Computed values

HfO2 (amorphous, 6.7 surface OH per nm²), surface Hf atom (bonded to 6 O; 1.7 Å below the adsorbate-free surface's top heavy atom; one of 3 alike) beside reacted SiH2 (turned into H3OSi (with OH from the slab, on O)), adsorption density 0.84 nm⁻²
functional: PBEsol ΔSCF on r²SCAN+rVV10 geometries
remark: its lab check passed, but had no case like this; one small patch, and a learned potential made the glass; other products may be lower; less sure, as electrons probably drifted into a level that the hole pulls down; less sure for a transition metal in a compound
Hf 4f7/2 CLS relative to the substrate component: -0.43 eV